Q: What does RPBE//r²SCAN+rVV10 give for the reaction SiH4(g) + H* → SiH3* + H2(g) (exchange with a surface group; the molecule's Si atom gives one of its own H atoms to the leaving group, and takes the surface's) at a surface Si atom that is rebonded to a step on stepped H-covered Si(001)-(2×1) with SB steps of the rebonded type (4.73 nm² supercell) (remark: not checked against measurements)?
A: The adsorption energy before reaction (negative if bound) is 0.13 eV, the E(separated products) − E(separated reactants) is 0.01 eV, the pre-desorption reaction energy, from separated reactants to adsorbed products is 0.02 eV and the E_des of the gaseous product is -0.02 eV.

Q: What does HSE06-D3(BJ)//r²SCAN+rVV10 give for the etch step (*Ge)2(*SiH)GeF + HF(g) → (*Ge)2GeF2 + *SiH2 (HF breaking the Ge-Si dimer bond) on Si0.5Ge0.5(100)-(2×1), with one H on each dimer atom (1.22 nm² supercell) (remark: not checked against measurements; one random arrangement of the alloy)?
A: The adsorption energy before reaction (negative if bound) is -0.41 eV and the energy of the product relative to the separated reactants is -0.61 eV.

Q: What does RPBE//r²SCAN+rVV10 give for the reaction O-H* + SiMeCl3 → O-SiMeCl2* + HCl (first ligand exchange) on OH-terminated α-cristobalite SiO2(101) with 4.9 OH nm⁻² as single silanols (cell area 1.63 nm²) (remark: not checked against measurements)?
A: The reactant adsorption energy (negative if bound) is 0.15 eV, the net energy change from isolated reactants to isolated products is -0.07 eV, the reaction energy ΔE at the best site sampled, with reactants and products at infinite separation is -0.07 eV, the pre-desorption reaction energy E_rxn (vs. separated reactants) is -0.15 eV and the desorption energy E_des of the gaseous product is 0.08 eV.

Task: estimate the rev-vdW-DF2//r²SCAN+rVV10 result for the ligand transfer F* + Si(CH3)4 → CH3* + SiF(CH3)3, which hands CH3 to a top Al atom (originally bonded to 5 F) on AlF3 (amorphous) (1.39 nm² supercell) (remark: not checked against measurements; one site of one small amorphous model).
Answer: adsorption energy before reaction (negative if bound) -0.56 eV, energy of reaction between the separated reactants and the separated products 0.22 eV, energy of the adsorbed product state with respect to the separated reactants -0.05 eV and desorption energy (E_des) of the gas-phase product 0.27 eV

Q: What does rev-vdW-DF2//r²SCAN+rVV10 give for the reaction HfCl4 → HfCl3* + Cl* (dissociative adsorption) on pristine anatase TiO2(101) (1.16 nm² supercell) (remark: not checked against measurements)?
A: The adsorption energy before reaction (negative if bound) is -2.09 eV, the E(product) − E(separated reactants) is -1.54 eV and the reaction energy relative to the separated reactants, product at the best site found is -1.69 eV.

Q: What does r²SCAN+rVV10 give for the etch step (*Ge)2(*GeCl)GeCl + NH3(g) → (*Ge)2(*GeCl)Ge(NH2) + HCl(g) (NH3 replacing Cl) on Ge(100)-(2×1), with one Cl on each dimer atom (1.28 nm² cell) (remark: not checked against measurements)?
A: The reactant adsorption energy (negative if bound) is -0.42 eV, the net energy change from isolated reactants to isolated products is 0.60 eV, the energy change on forming the adsorbed products from the separated reactants is 0.36 eV and the desorption energy of the gas-phase product is 0.25 eV.

Task: estimate the r²SCAN+rVV10 result for the etch step (*C)3SiH + HCl(g) → (*C)3SiCl + H2(g) (HCl replacing H) on 4H-SiC(0001), with one H on each top Si atom (0.98 nm² cell) (remark: not checked against measurements; on the hexagonally stacked one of this polytype's two terraces).
Answer: reactant adsorption energy (negative if bound) -0.12 eV, net energy change from isolated reactants to isolated products -0.98 eV, energy change on forming the adsorbed products from the separated reactants -1.01 eV and desorption energy of the gas-phase product 0.03 eV

Task: estimate the ωB97M-V//r²SCAN+rVV10 result for the reaction OH* + EtSH → SEt* + H2O (surface group's replacement) on wurtzite-phase ZnO(0001) ALD starting surface with 5.6 bridging hydroxyls (OH) per nm² (1.08 nm² supercell) (remark: not checked against measurements; the polar slab has an unscreened field).
Answer: adsorption energy before reaction (negative if bound) -0.63 eV

Task: estimate the RPBE//r²SCAN+rVV10 result for the ligand transfer F* + Zn(CH3)2 → CH3* + ZnF(CH3), which hands CH3 to a top Hf atom (originally bonded to 5 F and 3 O) on fluorinated m-HfO2(-111), F areal density 18.3 × 10¹⁴ cm⁻² (1.31 nm² supercell) (remark: not checked against measurements; the starting site has a lower form; the surface is metastable, as it has a lower form).
Answer: adsorption energy before reaction (negative if bound) 0.35 eV, energy of reaction between the separated reactants and the separated products 1.33 eV, energy of the adsorbed product state with respect to the separated reactants -0.43 eV and desorption energy (E_des) of the gas-phase product 1.76 eV

Task: estimate the ωB97M-V//r²SCAN+rVV10 result for the ligand transfer F* + Sn(acac)2 → acac* + SnF(acac), which hands acac to a top Al atom (originally bonded to 4 F and 2 O) on amorphous AlOF (1.39 nm² cell) (remark: not checked against measurements; one site of one small amorphous model; the starting site has a lower form).
Answer: adsorption energy before reaction (negative if bound) -2.01 eV, energy of the adsorbed product state with respect to the separated reactants 0.10 eV and energy of the separated products relative to the separated reactants, in the most stable surface configuration found -0.92 eV

Task: estimate the ωB97M-V//r²SCAN+rVV10 result for the reaction O-Ta(NtBu)(NEt2)2* + H2O → O-Ta(NtBu)(NEt2)(OH)* + HNEt2 (co-reactant's ligand exchange; following O-H* + Ta(NtBu)(NEt2)3 → O-Ta(NtBu)(NEt2)2* + HNEt2; the grafted Ta is bonded to two O of the surface) on amorphous InGaZnO4 surface with an OH density of 6.9 nm⁻² (1.16 nm² supercell) (remark: not checked against measurements; one patch of a glass that a learned potential made; the reference surface relaxed to a lower form).
Answer: adsorption energy before reaction (negative if bound) -0.92 eV, E(separated products) − E(separated reactants) -0.08 eV, overall reaction energy at the best site found, separated reactants to separated products -0.30 eV, pre-desorption reaction energy, from separated reactants to adsorbed products -0.85 eV and E_des of the gaseous product 0.78 eV

Q: What does r²SCAN+rVV10 give for the etch step (*N)2(*NH)Si(SH) + HF(g) → (*N)2SiF(SH) + *NH2 (HF breaking the Si-N back bond (to *NH)) on β-Si3N4(0001) with 6.0 × 10¹⁴ NH2/cm² and 6.0 × 10¹⁴ NH/cm² (cell area 1.50 nm²) (remark: not checked against measurements)?
A: The reactant adsorption energy (negative if bound) is -0.74 eV and the energy change on forming the product from the separated reactants is 1.31 eV.

Task: estimate the HSE06-D3(BJ)//r²SCAN+rVV10 result for the reaction SiHCl3(g) → SiHCl2* + Cl* (dissociative adsorption; SiHCl2 goes to the Ge atom and Cl to the Si atom) at the two atoms of one dimer (bare Si and bare Ge) on otherwise H-terminated Si0.75Ge0.25(001)-(2×1), coherently strained to Si (−1.0% strain) (2.36 nm² supercell) (remark: not checked against measurements; one random arrangement of the alloy).
Answer: adsorption energy before reaction (negative if bound) -0.54 eV and E(product) − E(separated reactants) -2.38 eV

Task: estimate the HSE06-D3(BJ)//r²SCAN+rVV10 result for the reaction HfCl4 → HfCl3* + Cl* (dissociative adsorption) on clean (010) face of β-Ga2O3 (1.37 nm² supercell) (remark: not checked against measurements).
Answer: adsorption energy before reaction (negative if bound) -4.04 eV, E(product) − E(separated reactants) -4.25 eV and reaction energy relative to the separated reactants, product at the best site found -4.80 eV

Task: estimate the HSE06-D3(BJ)//r²SCAN+rVV10 result for the reaction SiHCl3(g) → SiHCl2* + Cl* (dissociative adsorption) at the two atoms of one dimer (bare Si and bare Si) on Si(001)-2×1 with H background coverage around the reaction site and one Sn surface atom at the nearest like site not bonded to that site (2.36 nm² supercell) (remark: not checked against measurements).
Answer: adsorption energy before reaction (negative if bound) -0.54 eV and E(product) − E(separated reactants) -2.66 eV

Q: What does HSE06-D3(BJ)//r²SCAN+rVV10 give for the reaction C-H* + Hf(NMe2)4 → C-Hf(NMe2)3* + HNMe2 (ligand exchange on a hydrogen-ended surface) on diamond(111), with one H on each top C atom (0.88 nm² supercell) (remark: not checked against measurements; crowded by its periodic images)?
A: The adsorption energy before reaction (negative if bound) is -0.80 eV.